DFT results

Task: estimate the r²SCAN result for Ga2Al4O9 [C2/m].
Answer: theoretical electronic band gap 4.4 eV